{"formula": "ZrAl2Mn3", "sg": "P4/mmm", "xc": "r²SCAN", "average DOS within approximately ±0.2 eV of the Fermi level [states/eV per atom]": 0.618, "spin polarisation of the electronic states near the Fermi level [%]": -31.57, "largest local magnetic moment (spin contribution) [μ_B]": 3.609}
{"formula": "BaIrH6", "sg": "R-3m", "xc": "v2-sregTM", "average DOS within approximately ±0.2 eV of the Fermi level [states/eV per atom]": 0.591, "spin polarisation of the electronic states near the Fermi level [%]": -90.96, "largest local magnetic moment (spin contribution) [μ_B]": 0.875}
{"formula": "Zr4GeSi", "sg": "I422", "xc": "GGA-PBEsol", "average DOS within approximately ±0.2 eV of the Fermi level [states/eV per atom]": 0.509, "G_VRH [GPa]": 91.24, "E_VRH [GPa]": 222.4, "stiffness matrix element C11 [GPa]": 232.0, "stiffness matrix element C12 [GPa]": 75.04, "stiffness matrix element C13 [GPa]": 82.48}
{"formula": "L12 TaIr3", "sg": "Pm-3m", "xc": "GGA-PBEsol", "average DOS within approximately ±0.2 eV of the Fermi level [states/eV per atom]": 0.359, "Fermi velocity averaged over the Fermi surface [10⁵ m/s]": 6.174, "isotropically averaged Drude plasma energy [eV]": 5.404, "orientationally averaged ρλ figure of merit [10⁻¹⁶ Ω m²]": 13.04}
{"formula": "Nb2AlC", "sg": "R-3m", "xc": "GGA-PBEsol", "average DOS within approximately ±0.2 eV of the Fermi level [states/eV per atom]": 0.538, "Fermi velocity averaged over the Fermi surface [10⁵ m/s]": 4.156, "isotropically averaged Drude plasma energy [eV]": 4.486, "unscreened plasma energy in the basal plane [eV]": 4.541, "orientationally averaged ρλ figure of merit [10⁻¹⁶ Ω m²]": 12.58, "(ρλ)_ab [10⁻¹⁶ Ω m²]": 12.29}
{"formula": "GaBNSb", "sg": "P3m1", "xc": "WC", "average DOS within approximately ±0.2 eV of the Fermi level [states/eV per atom]": 0.135}
{"formula": "In2Se", "sg": "P-3m1", "case": "on the lattice of In2Te", "xc": "BEEF-vdW", "average DOS within approximately ±0.2 eV of the Fermi level [states/eV per atom]": 0.058}
{"formula": "Ti3HfCN3", "sg": "I4mm", "xc": "AM05", "average DOS within approximately ±0.2 eV of the Fermi level [states/eV per atom]": 0.354}
{"formula": "Ca4Cu", "sg": "Pm-3m", "xc": "MS2", "average DOS within approximately ±0.2 eV of the Fermi level [states/eV per atom]": 0.905}
{"formula": "Sr4ZnAu", "sg": "P4/mmm", "xc": "r²SCAN", "average DOS within approximately ±0.2 eV of the Fermi level [states/eV per atom]": 1.349}
{"formula": "MnPt5", "sg": "Cmmm", "case": "+2% biaxial strain in the (010) plane", "xc": "HSE", "average DOS within approximately ±0.2 eV of the Fermi level [states/eV per atom]": 0.436, "spin polarisation of the electronic states near the Fermi level [%]": 9.08, "largest local magnetic moment (spin contribution) [μ_B]": 4.363, "strain energy [meV per atom]": 8.424, "mean biaxial stress (tension positive) [GPa]": 4.540}
{"formula": "Au4Zn2Al", "sg": "I4/mmm", "xc": "mBEEF", "average DOS within approximately ±0.2 eV of the Fermi level [states/eV per atom]": 0.284}
{"formula": "LuRuIrGa2", "sg": "I-4m2", "case": "on the lattice of LaRuIrGa2", "xc": "PBEsol+SOC", "average DOS within approximately ±0.2 eV of the Fermi level [states/eV per atom]": 0.380}
{"formula": "Zr3MoCN3", "sg": "Amm2", "xc": "GGA-PBEsol", "average DOS within approximately ±0.2 eV of the Fermi level [states/eV per atom]": 0.349, "G_VRH [GPa]": 166.8, "E_VRH [GPa]": 415.3, "Poisson's ratio (Voigt–Reuss–Hill average)": 0.245, "vL (polycrystal) [km s⁻¹]": 8.033, "transverse wave speed cT in a polycrystalline solid [km s⁻¹]": 4.669}
{"formula": "PdNiO2", "sg": "R-3m", "case": "+1% biaxial strain in the (0001) plane, other dimensions held", "xc": "r²SCAN", "average DOS within approximately ±0.2 eV of the Fermi level [states/eV per atom]": 0.595, "Fermi velocity averaged over the Fermi surface [10⁵ m/s]": 3.051, "strain energy [meV per atom]": 2.642, "mean biaxial stress (tension positive) [GPa]": 3.893}
{"formula": "Sc2C", "sg": "P-3m1", "xc": "DFT-LDA", "average DOS within approximately ±0.2 eV of the Fermi level [states/eV per atom]": 0.937, "Fermi velocity averaged over the Fermi surface [10⁵ m/s]": 2.137}
{"formula": "HfIn2Tl", "sg": "I-4m2", "xc": "OFR2", "average DOS within approximately ±0.2 eV of the Fermi level [states/eV per atom]": 0.351, "Fermi velocity averaged over the Fermi surface [10⁵ m/s]": 6.960}
{"formula": "SrMg4Ge3", "sg": "P4/mmm", "xc": "vdW-DF-C09", "average DOS within approximately ±0.2 eV of the Fermi level [states/eV per atom]": 0.157}
{"formula": "Ti5MoCo4", "sg": "P4/mmm", "case": "-0.75% biaxial strain in the (110) plane", "xc": "vdW-DF-cx", "average DOS within approximately ±0.2 eV of the Fermi level [states/eV per atom]": 1.015}
{"formula": "ZrMo2N", "sg": "P4/nmm", "xc": "r²SCAN", "average DOS within approximately ±0.2 eV of the Fermi level [states/eV per atom]": 0.496}
{"formula": "Co3Ag2Cu3", "sg": "P3m1", "xc": "r2SCAN+rVV10", "average DOS within approximately ±0.2 eV of the Fermi level [states/eV per atom]": 0.483, "spin polarisation of the electronic states near the Fermi level [%]": -41.92, "largest local magnetic moment (spin contribution) [μ_B]": 2.000}
{"formula": "Zr2VB4", "sg": "Immm", "case": "+2.4% biaxial strain in the (001) plane, other dimensions held", "xc": "HSE", "average DOS within approximately ±0.2 eV of the Fermi level [states/eV per atom]": 0.388, "strain energy [meV per atom]": 17.88, "mean biaxial stress (tension positive) [GPa]": 10.56}
{"formula": "Hf3SSe4Te", "sg": "P3m1", "case": "-1% uniaxial strain along [11-20]", "xc": "vdW-DF3-opt1", "average DOS within approximately ±0.2 eV of the Fermi level [states/eV per atom]": 0.185}
{"formula": "MgAu6In", "sg": "P-6m2", "xc": "r2SCAN+rVV10", "remark": "doubtful", "average DOS within approximately ±0.2 eV of the Fermi level [states/eV per atom]": 0.282}